DFT results

Formula	Symmetry	Case	Method	Average nearest-neighbor outward relaxation at the defect site [Å]	Maximum atomic displacement in the host lattice [Å]
manganese(II) selenide (MnSe)	R-3m	neutral Se vacancy (VSe), 28-atom simulation cell	DFT-PBE	-0.552	1.810
HfSrSb2	R-3m	neutral Hf vacancy (VHf), 28-atom simulation cell	DFT-r2SCAN	0.009	0.094
In2TeSe	P1	neutral Te vacancy (VTe) (site 2 of 4), 32-atom simulation cell	PBE+D3(BJ)	0.013	0.950
Pb2SSe	Pmmm	neutral Se vacancy (VSe), biaxial ε∥ = +0.75% in (100) ({110} in cubic indices), 32 atoms/cell	DFT-PBEsol	-0.098	0.109
MoSi2-type CuHf2	-	neutral Hf vacancy (VHf), biaxially strained by -1% in the (001) plane, cell of 27 atoms	DFT-PBEsol	0.002	0.079
GeSi2	P-1	neutral Ge vacancy (VGe) (next to 2 Ge and 2 Si), 24-atom simulation cell	DFT-PBE	-0.166	0.413
GaB2As3	Cm	neutral As vacancy (VAs) (3-fold site), 30-atom simulation cell	DFT-r2SCAN	0.031	2.529
YB2C2	P4/mbm	neutral B vacancy (VB), 40-atom simulation cell	DFT-r2SCAN	0.094	0.222
Zn2GaAl3O8	P1	neutral Zn vacancy (site 1 of 2), 28-atom cell	DFT-PBEsol	0.095	0.128
SnSi4C5	Cm	neutral Si vacancy (site 3 of 4), 30-atom cell	DFT-PBEsol	0.220	0.242
strontium titanium oxide (SrTiO3)	R3m	neutral O vacancy (VO), 35-atom simulation cell	DFT-PBEsol	0.148	0.289
TlBiS2	R-3m	neutral Tl vacancy, 28-atom cell	DFT-PBEsol	0.031	0.064
TaSiC2	P63mc	neutral Ta-on-Si antisite (TaSi), 32-atom simulation cell	DFT-PBEsol	0.120	0.161
In6P5As	C222	neutral P vacancy (VP) (site 3 of 3), 24-atom simulation cell	DFT-r2SCAN	-0.146	0.481
Sn2GeSiO8	P2/m	neutral Si-on-Ge antisite, 48-atom cell	DFT-PBEsol	-0.080	0.090
AlIn5P6	P1	neutral In vacancy (VIn) (site 2 of 5), 24-atom simulation cell	DFT-PBEsol	-0.194	0.311
SrBa2Si6	P-1	neutral Sr vacancy (VSr), 36-atom simulation cell	DFT-r2SCAN	0.001	0.113
PtIrGeSi	Pmc21	neutral Pt vacancy (VPt), 32-atom simulation cell	DFT-PBEsol	-0.053	0.241
HfZrO4	Pban	neutral Hf vacancy, 24-atom cell	DFT-PBE	0.077	0.363
Zn3V	Pm-3m	neutral vanadium vacancy (Vac(V)), 32-atom simulation cell	DFT-PBEsol	-0.044	0.044
AlInO3	P63/mmc	neutral In-on-Al antisite (InAl), 30-atom simulation cell	DFT-PBEsol	0.184	0.204
IrRuO4	P-421m	neutral O vacancy (VO) (next to 1 Ir and 2 Ru), 24-atom simulation cell	DFT-r2SCAN	-0.082	0.109
TiPtSi	Pnma	neutral Pt-on-Si antisite, 24-atom cell	DFT-PBEsol	0.034	0.207
TiTaSi2	R-3m	neutral Ta-on-Ti antisite, 28-atom cell	DFT-PBE	0.027	0.029
InAlGa2O6	R3	neutral In-on-Ga antisite (InGa) (site 1 of 2), 40-atom simulation cell	DFT-PBEsol	0.117	0.158
Al2CuAg	P2/m	neutral Cu vacancy (VCu), 32-atom simulation cell	DFT-PBE	0.016	0.117
K2TaNbO6	Fm-3m	neutral K vacancy, 40-atom cell	DFT-PBEsol	0.024	0.112
NbTiPb2O6	P4/mmm	neutral O vacancy (VO) (next to 2 Nb), 30-atom simulation cell	DFT-PBEsol	0.056	0.189
Hf2TaNbC4	P2/m	neutral Ta-on-Nb antisite, 32-atom cell	DFT-PBE	-0.011	0.011
NiPdSi2	P21/m	neutral Si vacancy (VSi) (8-fold site), 32-atom simulation cell	DFT-PBE	-0.004	0.156
ZrTi3Si8	Cm	neutral Si-on-Ti antisite (site 1 of 2), 24-atom cell	DFT-PBEsol	0.013	0.137
AlGaN2	P3m1	neutral N vacancy (VN) (site 4 of 6), 48-atom simulation cell	DFT-PBEsol	-0.075	0.077